{"compound": "HfO2", "space_group": "Pca21", "system": "Si on Hf's site next to Zr on Hf's site, charge -1, spin 1/2, about C1 symmetry", "method": "PBEsol on HSE06 geometries", "remark": "the electron may be partly the host's own", "total net spin on hafnium atoms [electrons]": 0.07, "total net spin on oxygen atoms [electrons]": 0.36, "total net spin on silicon atoms [electrons]": 0.55, "total net spin on zirconium atoms [electrons]": 0.01}
{"compound": "zircon-type hafnium(IV) silicate", "system": "P incorporated on the Si sublattice neighboring P incorporated on the Si sublattice, charge state -1, total spin 1/2, approximate point group C1", "method": "r2SCAN on HSE06 geometries", "remark": "this charge is never the stable one", "total net spin on hafnium atoms [electrons]": 0.07, "total net spin on oxygen atoms [electrons]": 0.40, "total net spin on phosphorus atoms [electrons]": 0.52, "total net spin on silicon atoms [electrons]": 0.01}
{"compound": "HfZrO4", "space_group": "Pc", "system": "La on Hf's site next to Ta on Hf's site, polar orthorhombic phase, Hf and Zr in alternate (001) planes, charge +1, spin 1/2, about C1 symmetry", "method": "HSE06", "remark": "a lower, rearranged state exists", "total net spin on hafnium atoms [electrons]": -0.02, "total net spin on lanthanum atoms [electrons]": 0.03, "total net spin on oxygen atoms [electrons]": 0.99, "total net spin on tantalum atoms [electrons]": 0.00, "total net spin on zirconium atoms [electrons]": -0.01}